{"formula": "LiOH", "sg": "R3m, #160", "case": "-4.5% uniaxial strain along [0001], other dimensions held", "xc": "HSE03", "calculated smallest direct gap [eV]": 6.611}
{"formula": "ordered In0.75Al0.25N", "sg": "Pm, #6", "case": "+1.5% biaxial strain in the (001) plane", "xc": "PBEsol+D3(BJ)", "conduction-band effective mass [m_e]": 0.07}
{"formula": "InSbSe3", "case": "2D form", "xc": "r2SCAN", "DOS within ~0.2 eV of E_F [states/eV per atom]": 0.216}
{"formula": "fluorite-type CoSi2", "sg": "Fm-3m", "xc": "GFN1-xTB (tight binding)", "polycrystalline longitudinal sound velocity [km/s]": 7.029, "aggregate shear-wave velocity V_S [km/s]": 3.015, "Debye temperature from elastic constants [K]": 424.1, "measured": "Debye temperature 520 K (calorimetric, low-temperature specific heat)"}